Simulation summary

[DFT (PBE)] rhombohedral NaLaO2 (sodium lanthanum oxide) (space group R-3m) (remark: doubtful): me* = 0.46 m_0
[revPBE] rhombohedral Hf3Si3N8 (space group R3), under +1.12% shear between [0001] and [1-100]: me* = 1.01 m_0